Calculated properties

## P-covered RuAl(100) surface with Al termination (atomic P adlayer), periodic surface cell of 1.07 square nanometres
RPBE//rev-vdW-DF2 results
remark: not checked against measurements
E_f per adsorbate at 0.9 nm⁻² (average, referenced to PH3(g) and H2(g)): -1.11 eV
E_f per adsorbate at 3.7 nm⁻² (average, referenced to PH3(g) and H2(g)): -0.90 eV
E_f per adsorbate at 5.6 nm⁻² (average, referenced to PH3(g) and H2(g)): -0.59 eV
E_f per adsorbate at 9.3 nm⁻² (average, referenced to PH3(g) and H2(g)): -0.28 eV
E_f per adsorbate at 11.2 nm⁻² (average, referenced to PH3(g) and H2(g)): -0.19 eV
E_f per adsorbate at 13.0 nm⁻² (average, referenced to PH3(g) and H2(g)): -0.15 eV

## gaseous In3(C2H6Sb)3(Me)6 in the saturated vapor over solid In3(C2H6Sb)3(Me)6 (C2H6Sb has SMILES [CH3][Sb-][CH3]), P21/c phase, molecular solid, 4 formula units in each primitive cell
r2SCAN-D4//rev-vdW-DF2 results
remark: the same calculation in rev-vdW-DF2 missed its lab check on differences between like compounds; melting and decomposition are ignored; this method overstates metal-organics' vapor pressures, on average over tenfold; a very soft mode may overstate the entropy and pressure
amount fraction at the temperature at which the equilibrium vapour pressure is 1 Torr: 1